| Crystal | Symmetry | Case | Method | Volume per atom [Å3/atom] |
|---|---|---|---|---|
| ordered In0.25Ga0.75Te | P3m1 | - | PBE+D3(BJ) | 31.0 |
| Zr2W3Hf3C4 | P3m1 | +2.4% biaxial strain in the (0001) plane | PBEsol | 15.0 |
| Pd3In2PCl | R3m | at 7.5 GPa | PBEsol | 17.3 |
| Si2GeO6 | C2 | - | rigid-ion Morse (force field) | 13.7 |
| Ta3SeI7 | P63mc | at 8 GPa | PBE+D3(BJ) | 25.7 |
| NaLiTe2 | P63/mmc | -0.75% biaxial strain in the (0001) plane | MACE-MPA-0 (machine-learned potential) | 28.2 |
| ordered WS1.5Se0.5 | P-3m1 | - | GFN1-xTB (tight binding) | 17.5 |
| orthorhombic MgSiN2 | Pna21 | -1% uniaxial strain along [100] | PBE | 10.8 |